With HSEsol, we obtain for tetragonal Cd2GeTe4 (I-4) (remark: without LO-TO splitting) a highest Γ-point phonon frequency of 246 1/cm. With GGA-PBEsol, we obtain for trigonal Sn7Ge4Si (P3m1) an elastic Debye temperature θD of 239.2 K. With HSE06+BSE, we obtain for monoclinic CsLaTi2O6 (C2/m) (remark: doubtful) an Eb (lowest direct exciton) of 1.191 eV, a lowest bright exciton energy of 4.016 eV and a n at 589 nm including e–h interaction of 2.026. Calculations on trigonal Ga2AlN2Sb (P3m1) with revTPSS yield an electronic DOS in a window of about ±0.4 eV centered on the Fermi energy of 0.185 states/eV per atom.